DFT-PBE gives FeCo2Sn3 (Pmma, #51) an average DOS within approximately ±0.4 eV of the Fermi level of 0.903 states/eV per atom, a near-E_F spin polarization of -25.79 % and a highest spin moment of any atom of 1.731 Bohr magnetons.
DFT-PBE predicts that ordered WReS2Te1.5Se0.5 (Pm, #6) has an average DOS within approximately ±0.4 eV of the Fermi level of 0.439 states/eV per atom and a highest spin moment of any atom of 0.001 Bohr magnetons.
DFT (LDA) gives Si substituting for As (next to 4 In) in In2GaAs2Sb (P3m1) (1 in 8) an average DOS within approximately ±0.4 eV of the Fermi level of 0.136 states/eV per atom.
DFT (LDA) predicts that W3VS8 (Pmm2, #25) has an average DOS within approximately ±0.4 eV of the Fermi level of 0.236 states/eV per atom.
DFT (r2SCAN) predicts that a neutral vacancy on the Mn sublattice (VMn) in MnFeNi (I4mm, #107) (periodic cell with 54 atoms) has an average DOS within approximately ±0.4 eV of the Fermi level of 0.651 states/eV per atom, a near-E_F spin polarization of -1.40 % and a highest spin moment of any atom of 3.396 Bohr magnetons.
DFT (r2SCAN) gives α′-CoFe (remark: doubtful) an average DOS within approximately ±0.4 eV of the Fermi level of 0.352 states/eV per atom and a near-E_F spin polarization of -22.80 %.
WC predicts that a neutral Ni-on-Sn antisite defect (NiSn) in Ni4AuCuSn2 (R-3m, #166) (periodic cell with 32 atoms) has an average DOS within approximately ±0.4 eV of the Fermi level of 0.710 states/eV per atom.
vdW-DF-cx predicts that HfNbCP (P4/mmm) has an average DOS within approximately ±0.4 eV of the Fermi level of 0.448 states/eV per atom.
DFT-PBE predicts that Nb-site Sn (SnNb) in rocksalt NbC (Fm-3m, #225) (12.5% Sn-doped) has an average DOS within approximately ±0.4 eV of the Fermi level of 0.430 states/eV per atom.
DFT-PBEsol predicts that P substituting for C (site 2 of 7) in HfTa4Nb2C7 (R3m) (14.3% P) has an average DOS within approximately ±0.4 eV of the Fermi level of 0.381 states/eV per atom.
DFT-PBE predicts that a neutral C vacancy (site 3 of 3) in Hf2Ti2C3N (R3m) (32-atom cell) has an average DOS within approximately ±0.4 eV of the Fermi level of 0.242 states/eV per atom.
PBE+D3(BJ) gives a neutral Sn vacancy in SnPt2Se6 (P-3m1) (36-atom cell) an average DOS within approximately ±0.4 eV of the Fermi level of 0.351 states/eV per atom.
DFT-PBEsol predicts that a neutral Mo-on-Ti antisite defect (MoTi) in TiMoN2 (P-3m1, #164) (periodic cell with 36 atoms) has an average DOS within approximately ±0.4 eV of the Fermi level of 0.311 states/eV per atom.
r2SCAN+SOC gives Nb2VSi6 (C222, #21) an average DOS within approximately ±0.4 eV of the Fermi level of 0.347 states/eV per atom.
DFT (r2SCAN) predicts that Sr3Ti2RuO9 (P-3m1) has an average DOS within approximately ±0.4 eV of the Fermi level of 0.151 states/eV per atom, a near-E_F spin polarization of -98.11 %, a Hill-averaged shear modulus G_H of 108.0 GPa, a Young's modulus (Voigt–Reuss–Hill average) of 272.8 GPa, an elastic stiffness constant C11 of 332.1 GPa and an elastic stiffness constant C12 of 119.0 GPa.
AM05 predicts that W substituting for Ta in TiNb2TaC4 (P2/m) (1 in 4) has an average DOS within approximately ±0.4 eV of the Fermi level of 0.347 states/eV per atom.
DFT (LDA) predicts that the (100) surface of IrPdSi2 (Pmn21) (3.5 Å film) has an average DOS within approximately ±0.4 eV of the Fermi level of 0.580 states/eV per atom.
rSCAN predicts that Co-site Au (AuCo) (site 2 of 4) in FeCo7 (P4/mmm, #123) (14.3% Au-doped) has an average DOS within approximately ±0.4 eV of the Fermi level of 0.806 states/eV per atom, a near-E_F spin polarization of -69.08 %, a net magnetic moment of the simulation cell (spin only) of 13.54 Bohr magnetons and a highest spin moment of any atom of 2.758 Bohr magnetons.
DFT-PBE predicts that Ti3Pt (Pm-3n, #223) has an average DOS within approximately ±0.4 eV of the Fermi level of 1.133 states/eV per atom.
WC predicts that a neutral Li-on-In antisite in Li2AgIn (F-43m) (32-atom cell) has an average DOS within approximately ±0.4 eV of the Fermi level of 0.318 states/eV per atom.
DFT-PBE gives TaMo7N8 (P3m1, #156) an average DOS within approximately ±0.4 eV of the Fermi level of 0.454 states/eV per atom.
WC gives TaNbN2 (Imm2) an average DOS within approximately ±0.4 eV of the Fermi level of 0.093 states/eV per atom.
DFT (r2SCAN) predicts that ordered Sn0.5Ge0.5 (Imm2, #44) has an average DOS within approximately ±0.4 eV of the Fermi level of 0.086 states/eV per atom.
DFT (r2SCAN) gives fcc Ti an average DOS within approximately ±0.4 eV of the Fermi level of 1.552 states/eV per atom.
DFT (r2SCAN) gives Mo-site Sc (ScMo) in TaMoSe3Te (P3m1, #156) (site fraction 1/4) (remark: doubtful) an average DOS within approximately ±0.4 eV of the Fermi level of 0.648 states/eV per atom.
DFT (r2SCAN) gives a freestanding sheet of WVS4 an average DOS within approximately ±0.4 eV of the Fermi level of 0.422 states/eV per atom.
DFT (LDA) predicts that Mo-site vanadium (site 2 of 2) in delta3-MoN (site fraction 1/16) has an average DOS within approximately ±0.4 eV of the Fermi level of 0.419 states/eV per atom.
DFT (r2SCAN) gives C-site B (BC) (site 1 of 3) in SnC (P3m1, #156) (site fraction 1/12) an average DOS within approximately ±0.4 eV of the Fermi level of 0.083 states/eV per atom.
DFT (r2SCAN) predicts that TiVO4 (P-421m, #113) has an average DOS within approximately ±0.4 eV of the Fermi level of 0.348 states/eV per atom, a near-E_F spin polarization of 99.55 % and a highest spin moment of any atom of 1.023 Bohr magnetons.
rVV10 gives CrPAs (C2/m, #12) an average DOS within approximately ±0.4 eV of the Fermi level of 0.366 states/eV per atom.
WC gives B1 InN (remark: doubtful) an average DOS within approximately ±0.4 eV of the Fermi level of 0.048 states/eV per atom.
DFT-PBE predicts that Ir-site Co (CoIr) in IrPt3Si4 (Pm, #6) (site fraction 1/4) has an average DOS within approximately ±0.4 eV of the Fermi level of 0.241 states/eV per atom.